DFT results

monoclinic chloroaniline (P21/c, monoclinic) by r2SCAN+rVV10 => Bader partial charge averaged over C sites 0.18 e, Bader partial charge averaged over H sites 0.09 e, Bader partial charge averaged over N sites -1.29 e, Bader partial charge averaged over Cl sites -0.31 e